Task: estimate the r2SCAN+rVV10 result for CdPbO2 (P4/nmm) (remark: doubtful: two programs disagree under rev-vdW-DF2).
Answer: lattice parameter c 7.910 Å

Task: estimate the rev-vdW-DF2 result for InPO3 (R3m) (+1.5% uniaxial strain along [11-20]).
Answer: lattice parameter c 6.779 Å, crystal density 5.353 g/cm3, avg. NN distance rNN 1.681 Å, shortest bond length from P to its first coordination sphere 1.541 Å, longest P–neighbour distance in the first coordination sphere 1.544 Å and avg. transverse strain εT -0.319 %

Task: estimate the DFT (LDA) result for ordered CdSnS0.5Se1.5 (R3m) (ε_biax = +1% in the (10-10) plane).
Answer: lattice parameter c 39.33 Å, crystal density 6.510 g/cm3, avg. NN distance rNN 2.796 Å, shortest bond length from Cd to its first coordination sphere 2.705 Å, longest Cd–neighbour distance in the first coordination sphere 2.834 Å and out-of-plane strain normal to (10-10) -1.159 %

Task: estimate the DFT-PBEsol result for KCoNiIn9 (P-6m2) (ε_biax = -1.2% in the (10-10) plane).
Answer: lattice parameter c 4.216 Å, crystal density 7.250 g/cm3, avg. NN distance rNN 2.758 Å, shortest bond length from In to its first coordination sphere 2.489 Å, longest In–neighbour distance in the first coordination sphere 3.290 Å and out-of-plane strain normal to (10-10) 0.961 %